formula & symmetry & functional & permittivity at 633 nm (ε1) & permittivity at 633 nm (ε2) \\
\hline
BaCu₂GeSn & P4/nmm, No. 129 & r2SCAN & -4.8 & 10 \\